Simulation summary

RbKI₂O₆ (Pm, No. 6), neutral interstitial H atom (Hᵢ), cell size N_atoms = 30 by r²SCAN (remark: doubtful: two programs disagree under PBEsol) => largest atomic spin magnetic moment 0.765 Bohr magnetons
TiNi₉Zn₂ (P4/mmm, No. 123), neutral Zn vacancy defect (Vac_Zn), vs. pure elements, 48 atoms/cell by vdW-DF2 (remark: doubtful: it includes the strain energy of another functional's geometry) => energy of formation 0.86 eV
Pb7STe6 (C2/m), neutral Pb vacancy (site 3 of 4), 42-atom cell, from the pure elements by PET-OMat-S (machine-learned potential) => energy of formation 1.23 eV
L12 Fe3Ni (Pm-3m) by GGA-PBEsol => electronic DOS in a window of about ±0.2 eV centered on the Fermi energy 1.475 states/eV per atom, spin polarisation near the Fermi level 16.84 %, largest atomic spin magnetic moment 1.860 Bohr magnetons
Cd₃Zn₄S₄Se₃ (R3m, No. 160), neutral Cd vacancy defect (Vac_Cd) (site 3 of 3), cell size N_atoms = 42 by r²SCAN => average displacement of first-nearest-neighbor atoms away from the defect site -0.173 angstrom, maximum atomic displacement in the host lattice 0.183 angstrom
(100) YFeCrSi₂ surface (I4̄m2, No. 119), thickness t = 7.7 Å by GGA-PBEsol => mean nearest-neighbour distance 2.436 angstrom, distance between the top and bottom atomic planes of the slab 5.900 angstrom, shortest interatomic distance 2.285 angstrom
Co6AlAgCu6 (Pm) by DFT-LDA => electronic DOS in a window of about ±0.4 eV centered on the Fermi energy 0.755 states/eV per atom, spin polarisation near the Fermi level -46.35 %, largest atomic spin magnetic moment 1.604 Bohr magnetons
Ir₄Bi₃SbSe₄ (R3, No. 146) by BLYP (remark: doubtful: it includes the strain energy of another functional's geometry) => E_mix (ref. IrBiSe and IrSbSe, both P213) 3.955 meV atom⁻¹